{"formula": "NaPb2LaTi4O12", "sg": "P-42m", "xc": "DFT-PBE", "volume [Å³ per atom]": 12.1}
{"formula": "Ga3AlAs2Sb2", "sg": "Cm", "xc": "SevenNet-0 (machine-learned potential)", "formation energy [eV per atom]": -0.25}
{"formula": "Sb2Se8I", "sg": "I422", "xc": "PET-OMat-S (machine-learned potential)", "lowest optical phonon at the zone centre (negative if imaginary) [cm⁻¹]": -70.25}
{"formula": "TaHf4C2N3", "sg": "R-3m", "xc": "DFT (LDA)", "volume [Å³ per atom]": 11.2}
{"formula": "Na2Zn3Te4", "sg": "P-43m", "xc": "PET-OMAD-S (machine-learned potential)", "shear modulus (Hill average) [GPa]": 7.02, "Young's modulus (Hill average) [GPa]": 19.60, "elastic constant C11 [GPa]": 45.84, "elastic constant C12 [GPa]": 24.81, "elastic constant C44 [GPa]": 5.32}
{"formula": "WMo3S6Se2", "sg": "Cm", "case": "at 2 GPa", "xc": "r2SCAN+D3(BJ)", "hole mass (harmonic mean over directions) [m_e]": 0.704}
{"formula": "InGaAl2O6", "sg": "Cm", "xc": "SevenNet-l3i5 (machine-learned potential)", "bulk modulus [GPa]": 154}
{"formula": "LiNbO3-type magnesium metasilicate", "case": "+2.4% biaxial strain in (0001), no Poisson relaxation", "observed": "unstrained MgSiO3 (enstatite, Pbca): band gap = 8.8 eV (300 K, normal-incidence specular reflectance)", "xc": "PBE0@PBE", "computed band gap [eV]": 6.92}
{"formula": "SnWS4", "sg": "P2/m", "case": "pressure: 3 GPa", "xc": "rev-vdW-DF2", "longest distance from S to its first shell of neighbours [Å]": 2.631, "change in volume [%]": -6.545}
{"formula": "AgAu2", "sg": "Immm", "case": "biaxially strained by -1.5% in the (001) plane", "xc": "DFT-PBEsol", "longest distance from Au to its first shell of neighbours [Å]": 2.947, "strain normal to the (001) plane [%]": 2.000}
{"formula": "FeNiSi2", "sg": "Pmn2_1", "case": "-4.5% biaxial strain in (001), no Poisson relaxation", "xc": "PET-OMat-S (machine-learned potential)", "energy relative to the unstrained cell [meV/atom]": 71.42, "mean in-plane stress, positive in tension [GPa]": -23.75}
{"formula": "ε-Cu3Sn", "sg": "Pmmn", "case": "+1.5% biaxial strain in the (001) plane", "xc": "RPBE", "density of states within about 0.2 eV of the Fermi level [states/eV per atom]": 0.246}